Computed values

## niobium-doped WS₂ with a dopant concentration of 10^20.7 cm⁻³, grown at 1050 °C and anion share 0.8
VASP (PBEsol with hybrid band edges) results
base-10 logarithm of the hole concentration per cm³: 20.70
chemical potential excess over saturation: 0.167 eV

## GaSb with 10% GaAs, doped with 10^20.6 cm⁻³ Zn, grown at 700 °C with anion share 0.8
Our DFT code (r2SCAN) results
base-10 logarithm of the hole concentration per cm³: 20.60